Formula	Space group	Theory	Remark	Formation energy per atom [eV per atom]
GaB3N3P	#156	WC	doubtful: it includes the strain energy of another functional's geometry	-0.4
CsRbOsO4	#82	SevenNet-0+D3(BJ) (machine-learned potential)	doubtful: it relaxed to a cell whose proportions differ from the given one's by over 8%	-1.4